Computed values

According to r²SCAN+rVV10, Cr2O3 (R-3c) ((10-10)-plane biaxial strain: -1%) has a calculated band gap of 2.5 eV. When unstrained Cr2O3 (R-3c) is measured, the band gap is 3.4 eV. At the HSE06@PBE level, Lu2O3 (R-3c) shows a calculated band gap of 6.2 eV. Experiment gives Lu2O3 (cubic, Ia-3) a band gap of 5.8 eV. At the rSCAN level, SnSi4CGe4 (R3m) (at 3 GPa) shows a calculated band gap of 0.0 eV. At the r2SCAN level, Cd2SSe (P3m1) shows a calculated band gap of 1.2 eV.